First-principles data

CCSD(T)//ωB97X-D3(BJ) predicts that gaseous TeI (name: tellurium monoiodide) (remark: not checked against measurements; probably a little low, as the bonds to iodine come out too short) has a vertical electron affinity of 2.22 eV and an anion vertical detachment energy of 2.34 eV. r2SCAN gives the P63mc phase of GaN incorporating 1.2×10²¹ Be atoms per cm³ in place of 2.78% of its Ga atoms (regularly spaced neutral dopants, constrained to the pristine r2SCAN cell, no SO coupling) (remark: not checked against measurements) a Fermi level below the valence band edge (undoped host with as many holes in rigid bands) of 0.160 eV and a density of states at the Fermi level (undoped host with as many holes in rigid bands) of 1.2e+22 per eV per cm³.